Formula  Case  Method  Remark  Standard Gibbs energy change at 25 °C [kJ mol⁻¹]
aqueous conversion of [Ce(SO4)2(OH)(H2O)3]⁻ (distorted dodecahedral, singlet, ligand bound by 4 sulfuryl O) to [Ce(SO4)2(OH)(H2O)3]⁻ (pentagonal bipyramidal, singlet, ligand bound by 3 sulfuryl O)  ligand, in any protonation state: sulfate  r2SCAN-D4/SMD//B3LYP-D4 with no outer waters  not checked against measurements  11.6
aqueous conversion of [La(C3H2O4)(H2O)8]⁺ (tricapped trigonal prismatic, singlet, ligand bound by 1 carboxyl O) to [La(C3H2O4)(H2O)6]⁺ (dodecahedral, singlet, ligand bound by 2 carboxyl O)  balanced by liquid water; ligand, in any protonation state: malonate  ωB97M-V/SMD//B3LYP-D4 with 12 explicit outer waters and a learned potential's vibrations  not checked against measurements; unsure by about 10 kJ/mol  2.0
aqueous conversion of [Sr(OH)2(H2O)6] (distorted square antiprismatic, singlet) to [Sr(OH)2(H2O)4] (trigonal prismatic, singlet)  water in the balanced reaction taken as liquid  LC-ωPBE-D3(BJ)/SMD//B3LYP-D4 with no outer waters  not checked against measurements  5.7
aqueous conversion of [MoO2(C2H2O4)(C2O4)(OH)]⁻ (distorted octahedral, singlet, ligand bound by 3 carboxyl O, protonated at carboxyl O ×2) to [MoO2(C2HO4)(C2O4)]⁻ (octahedral, singlet, ligand bound by 4 carboxyl O, protonated at carboxyl O)  balanced by liquid water; ligand, in any protonation state: oxalate  r2SCAN-D4/SMD//B3LYP-D4 with no outer waters  not checked against measurements  -15.3
aqueous conversion of [Al(C5H9NO2)(OH)(H2O)4]²⁺ (octahedral, singlet, ligand bound by 1 carboxyl O, protonated at amine N) to [Al(C5H8NO2)(H2O)4]²⁺ (octahedral, singlet, ligand bound by 1 amine N and 1 carboxyl O)  balanced by liquid water; ligand, in any protonation state: L-prolinate  ωB97M-V/SMD//B3LYP-D4 with no outer waters  not checked against measurements  5.3
aqueous conversion of [RuO3(OH)(H2O)]⁻ (trigonal bipyramidal, triplet) to [RuO2(OH)3]⁻ (trigonal bipyramidal, triplet)  water in the balanced reaction taken as liquid  ωB97M-V/SMD//B3LYP-D4 with 12 explicit outer waters and a learned potential's vibrations  not checked against measurements; unsure by about 10 kJ/mol  16.0
aqueous conversion of [TaO(C2H4NO2)(OH)3]⁻ (distorted octahedral, singlet, ligand bound by 1 amine N and 1 carboxyl O) to [Ta(C2H4NO2)(OH)5]⁻ (pentagonal bipyramidal, singlet, ligand bound by 1 amine N and 1 carboxyl O)  balanced by liquid water; ligand, in any protonation state: glycinate  r2SCAN-D4/SMD//B3LYP-D4 with no outer waters  not checked against measurements  14.8
aqueous conversion of [Pb(C3H4N2)(H2O)5]²⁺ (pentagonal pyramidal, singlet, ligand bound by 1 ring N, protonated at ring N) to [Pb(C3H4N2)(H2O)3]²⁺ (seesaw, singlet, ligand bound by 1 ring N, protonated at ring N)  balanced by liquid water; ligand, in any protonation state: pyrazole  ωB97M-V/SMD//B3LYP-D4 with 12 explicit outer waters and a learned potential's vibrations  not checked against measurements; unsure by about 10 kJ/mol  18.0
aqueous conversion of [Zn(C2H3N3)2(H2O)4]²⁺ (octahedral, singlet, ligand bound by 2 ring N, protonated at ring N ×2) to [Zn(C2H3N3)2(H2O)2]²⁺ (tetrahedral, singlet, ligand bound by 2 ring N, protonated at ring N ×2)  balanced by liquid water; ligand, in any protonation state: 1,2,4-triazole  PBE0-D3(BJ)/SMD//B3LYP-D4 with no outer waters  not checked against measurements  -8.4
the aqueous conversion of [BiF(OH)(H2O)3]⁺ (distorted square pyramidal, singlet) to [BiF(OH)(H2O)4]⁺ (pentagonal pyramidal, singlet)  balanced by liquid water  PBE0-D3(BJ)/SMD//B3LYP-D4 with no outer waters  not checked against measurements  7.2
aqueous conversion of [Ta(C4H2O4)(OH)3(H2O)] (octahedral, singlet, ligand bound by 2 carboxyl O) to [Ta(C4H3O4)(OH)4(H2O)] (octahedral, singlet, ligand bound by 1 carboxyl O, protonated at carboxyl O)  balanced by liquid water; ligand, in any protonation state: maleate  LC-ωPBE-D3(BJ)/SMD//B3LYP-D4 with no outer waters  not checked against measurements  6.5
aqueous conversion of [Ca(HO2)(OH)(H2O)5] (distorted pentagonal bipyramidal, singlet, ligand bound by 1 OH, protonated at coordinated O) to [Ca(HO2)(OH)(H2O)4] (pentagonal bipyramidal, singlet, ligand bound by 1 O and 1 OH, protonated at coordinated O)  balanced by liquid water; ligand, in any protonation state: peroxide  PBE0-D3(BJ)/SMD//B3LYP-D4 with no outer waters  not checked against measurements  -3.0
aqueous conversion of [Hf(HPO4)(OH)4(H2O)]²⁻ (octahedral, singlet, ligand bound by 1 phosphoryl O, protonated at phosphoryl O) to [Hf(HPO4)(OH)4]²⁻ (octahedral, singlet, ligand bound by 2 phosphoryl O, protonated at phosphoryl O)  balanced by liquid water; ligand, in any protonation state: phosphate  PBE0-D3(BJ)/SMD//B3LYP-D4 with no outer waters  not checked against measurements  8.3
aqueous conversion of [La(NH3)(H2O)7]³⁺ (square antiprismatic, singlet) to [La(NH3)(H2O)8]³⁺ (capped square antiprismatic, singlet)  water in the balanced reaction taken as liquid  ωB97M-V/SMD//B3LYP-D4 with 12 explicit outer waters and a learned potential's vibrations  not checked against measurements; unsure by about 10 kJ/mol  20.0
aqueous conversion of [Ni(C2H6O2)(H2O)4]²⁺ (octahedral, triplet, ligand bound by 2 alcohol OH, protonated at coordinated alcohol O ×2) to [Ni(C2H6O2)(H2O)5]²⁺ (octahedral, triplet, ligand bound by 1 alcohol OH, protonated at alcohol O and coordinated alcohol O)  balanced by liquid water; ligand, in any protonation state: ethylene glycol  ωB97M-V/SMD//B3LYP-D4 with 12 explicit outer waters and a learned potential's vibrations  not checked against measurements; unsure by about 10 kJ/mol  8.0
aqueous conversion of [Cu(S2O3)(H2O)3] (square pyramidal, doublet, ligand bound by 1 S and 1 sulfuryl O) to [Cu(S2O3)(H2O)5] (octahedral, doublet, ligand bound by 1 S)  balanced by liquid water; ligand, in any protonation state: thiosulfate  PBE0-D3(BJ)/SMD//B3LYP-D4 with no outer waters  not checked against measurements  19.9
aqueous conversion of [NiF3(H2O)3] (octahedral, doublet) to [NiF3(H2O)3] (octahedral, quartet)  -  LC-ωPBE-D3(BJ)/SMD//B3LYP-D4 with no outer waters  not checked against measurements  30.7
aqueous conversion of [Ru(C6H5O3)(H2O)4]²⁺ (octahedral, doublet, ligand bound by 1 carbonyl O and 1 phenolic O) to [Ru(C6H6O3)(OH)(H2O)4]²⁺ (octahedral, doublet, ligand bound by 1 phenolic O, protonated at carbonyl O)  balanced by liquid water; ligand, in any protonation state: maltolate  LC-ωPBE-D3(BJ)/SMD//B3LYP-D4 with no outer waters  not checked against measurements  34.6
aqueous conversion of [GaCl2(OH)(H2O)2] (trigonal bipyramidal, singlet) to [GaCl2(OH)(H2O)3] (octahedral, singlet)  water in the balanced reaction taken as liquid  ωB97M-V/SMD//B3LYP-D4 with 12 explicit outer waters and a learned potential's vibrations  not checked against measurements; unsure by about 10 kJ/mol  1.0
aqueous conversion of [Cu(C2F3O2)(H2O)5]⁺ (octahedral, doublet, ligand bound by 1 carboxyl O) to [Cu(C2F3O2)(H2O)4]⁺ (square pyramidal, doublet, ligand bound by 1 carboxyl O)  balanced by liquid water; ligand, in any protonation state: trifluoroacetate  PBE0-D3(BJ)/SMD//B3LYP-D4 with no outer waters  not checked against measurements  -1.7
aqueous conversion of [TaO(C2HO4)(C2O4)(H2O)2] (pentagonal bipyramidal, singlet, ligand bound by 4 carboxyl O, protonated at carboxyl O) to [Ta(C2O4)2(OH)(H2O)2] (pentagonal bipyramidal, singlet, ligand bound by 4 carboxyl O)  balanced by liquid water; ligand, in any protonation state: oxalate  r2SCAN-D4/SMD//B3LYP-D4 with no outer waters  not checked against measurements  -9.7
aqueous conversion of [Ga(C3H4N2)(OH)(H2O)4]²⁺ (octahedral, singlet, ligand bound by 1 ring N, protonated at ring N) to [Ga(C3H4N2)(OH)(H2O)3]²⁺ (trigonal bipyramidal, singlet, ligand bound by 1 ring N, protonated at ring N)  balanced by liquid water; ligand, in any protonation state: imidazole  r2SCAN-D4/SMD//B3LYP-D4 with no outer waters  not checked against measurements  15.1
the aqueous conversion of [Sn(C2H3O2)(OH)3(H2O)2] (distorted octahedral, singlet, ligand bound by 1 carboxyl O) to [Sn(C2H4O2)(OH)4] (trigonal bipyramidal, singlet, ligand bound by 1 carboxyl O, protonated at carboxyl O)  balanced by liquid water; ligand, in any protonation state: acetate  ωB97M-V/SMD//B3LYP-D4 with no outer waters  not checked against measurements  14.1
aqueous conversion of [Zn(C3H4N2)(OH)(H2O)3]⁺ (trigonal bipyramidal, singlet, ligand bound by 1 ring N, protonated at ring N) to [Zn(C3H3N2)(H2O)5]⁺ (octahedral, singlet, ligand bound by 1 ring N)  balanced by liquid water; ligand, in any protonation state: pyrazole  r2SCAN-D4/SMD//B3LYP-D4 with no outer waters  not checked against measurements  3.9
aqueous conversion of [Zn(SO3)(H2O)5] (octahedral, singlet, ligand bound by 1 O) to [Zn(SO3)(H2O)4] (octahedral, singlet, ligand bound by 2 O)  balanced by liquid water; ligand, in any protonation state: sulfite  r2SCAN-D4/SMD//B3LYP-D4 with no outer waters  not checked against measurements  4.6
aqueous conversion of [Ru(C3H6NO2)(H2O)4]²⁺ (octahedral, doublet, ligand bound by 1 amine N and 1 carboxyl O) to [Ru(C3H7NO2)(OH)(H2O)3]²⁺ (octahedral, doublet, ligand bound by 1 amine N and 1 carboxyl O, protonated at carboxyl O)  balanced by liquid water; ligand, in any protonation state: β-alaninate  r2SCAN-D4/SMD//B3LYP-D4 with no outer waters  not checked against measurements  2.6
aqueous conversion of [Ti(C2O4)2(OH)2]²⁻ (distorted octahedral, singlet, ligand bound by 4 carboxyl O) to [TiO(C2O4)2(H2O)2]²⁻ (pentagonal bipyramidal, singlet, ligand bound by 4 carboxyl O)  balanced by liquid water; ligand, in any protonation state: oxalate  PBE0-D3(BJ)/SMD//B3LYP-D4 with no outer waters  not checked against measurements  40.1
the aqueous conversion of [Hg(C2H7NO)(H2O)3]²⁺ (roughly trigonal bipyramidal, singlet, ligand bound by 1 alcohol OH and 1 amine N, protonated at coordinated alcohol O) to [Hg(C2H7NO)(H2O)2]²⁺ (seesaw, singlet, ligand bound by 1 alcohol OH and 1 amine N, protonated at coordinated alcohol O)  balanced by liquid water; ligand, in any protonation state: ethanolamine  ωB97M-V/SMD//B3LYP-D4 with no outer waters  not checked against measurements  0.6
aqueous conversion of [Bi(C5H7O2)(H2O)6]²⁺ (square antiprismatic, singlet, ligand bound by 2 carbonyl O) to [Bi(C5H7O2)(H2O)3]²⁺ (square pyramidal, singlet, ligand bound by 2 carbonyl O)  balanced by liquid water; ligand, in any protonation state: acetylacetonate  ωB97M-V/SMD//B3LYP-D4 with no outer waters  not checked against measurements  -1.1
aqueous conversion of [ZnF3(H2O)2]⁻ (trigonal bipyramidal, singlet) to [ZnF3(H2O)]⁻ (tetrahedral, singlet)  water in the balanced reaction taken as liquid  r2SCAN-D4/SMD//B3LYP-D4 with no outer waters  not checked against measurements  -7.2
the aqueous conversion of C10H16N2O8 (singlet, protonated at amine N ×2 and carboxyl O ×2) to C10H16N2O8 (singlet, closed by a hydrogen bond from an acidic OH to another of its oxygens, protonated at amine N ×2 and carboxyl O ×2)  ligand, in any protonation state: ethylenediaminetetraacetate  r2SCAN-D4/SMD//B3LYP-D4 with no outer waters  not checked against measurements  -4.8
aqueous conversion of [VO(C2H3O2)(OH)2(H2O)] (distorted octahedral, singlet, ligand bound by 2 carboxyl O) to [VO2(C2H3O2)(H2O)] (trigonal bipyramidal, singlet, ligand bound by 2 carboxyl O)  balanced by liquid water; ligand, in any protonation state: acetate  LC-ωPBE-D3(BJ)/SMD//B3LYP-D4 with no outer waters  not checked against measurements  -3.4